| Crystal | System | Theory | Remark | Result |
|---|---|---|---|---|
| elementary step CH3OH* ⟶ CH2OH* + H* on a Rh(211) surface precovered with hexafluoroacetylacetonate at 1.7 nm⁻² | 1.78 nm² cell, hfac: hexafluoroacetylacetonate | harmonic transition-state theory on r2SCAN+rVV10//rev-vdW-DF2 | the same calculation in rev-vdW-DF2 missed its lab check on clean surfaces' barriers; the layer has a lower arrangement that the search missed; the layer rearranges into a higher form than its reference, and a lower one may exist; the search may have missed a lower arrangement of the layer; the slab's lower magnetic state isn't used | decadic logarithm of the forward rate coefficient in s⁻¹ at 200 °C 8.6; decadic logarithm of the forward rate coefficient in s⁻¹ at 300 °C 9.1; decadic logarithm of the forward rate coefficient in s⁻¹ at 400 °C 9.5; log10(k_rev/s⁻¹) at 300 °C, per site at unit coverages 7.3 |
| dissociation of adsorbed HCOOH into adsorbed HCOO and H on Cl-precovered Mo(321) (7.2 Cl atoms per nm²) | surface cell area 1.11 nm² | harmonic transition-state theory on optB88-vdW//rev-vdW-DF2 | the same calculation in rev-vdW-DF2 missed its lab check on clean surfaces' barriers; the layer rearranges into a higher form than its reference, and a lower one may exist | decadic logarithm of the forward rate coefficient in s⁻¹ at 200 °C 11.9; decadic logarithm of the forward rate coefficient in s⁻¹ at 300 °C 12.3; decadic logarithm of the forward rate coefficient in s⁻¹ at 400 °C 12.6 |